First-principles data

At the DFT-PBE level, tetragonal Lu2 Ru1 (I4/mcm) shows a formation enthalpy of -0.38 eV/atom.